tetragonal Al2TaV (space group P4/mmm, tetragonal) by r2SCAN => ε2^inter(0.5 eV) 94, ε2^inter(0.75 eV) 61, ε2^inter(1 eV) 46, ε2^inter(1.25 eV) 38, ε2^inter(1.5 eV) 31, ε2^inter(2 eV) 18
LaRh2Al3 (space group Cmcm) by r2SCAN => colour parameter L* 77, CIELAB a* (+ red, − green) -2, CIE b* 7, CIELAB chroma 7
Sc3ZrN3 (space group I-43m) by r2SCAN => average QTAIM charge of Sc 1.67 e, average QTAIM charge of Zr 0.93 e, average QTAIM charge of N -1.96 e
orthorhombic Au3Mg3Pd2 (space group Pmmm, orthorhombic) by r2SCAN => average volume of magnesium atoms by Bader partitioning 5.6 Å3, average volume of palladium atoms by Bader partitioning 21.8 Å3, average volume of gold atoms by Bader partitioning 23.8 Å3
tetragonal HfIr4Mg3 (space group P4/mmm, tetragonal) by r2SCAN => density of states at the Fermi energy 0.32 per eV per atom
orthorhombic Fe2NiPt (space group Pmmm, orthorhombic) by r2SCAN => Fe-site Vzz 3.06 ×10²¹ V/m², ηQ(Fe) 0.75, Ni-site Vzz 2.23 ×10²¹ V/m², ηQ(Ni) 0.14, unsigned quadrupole coupling constant (QCC) of Ni 8.73 MHz, highest-frequency Ni NQR line 4.38 MHz
orthorhombic Ag2Hf3In3 (space group Immm, orthorhombic) by r2SCAN => average QTAIM charge of Hf 0.96 e, average QTAIM charge of Ag -0.71 e, average QTAIM charge of In -0.49 e
Mg2PtIn (space group P4/mmm) by r2SCAN => resistivity × MFP, worst axis 12.8 ×10⁻¹⁶ Ω m²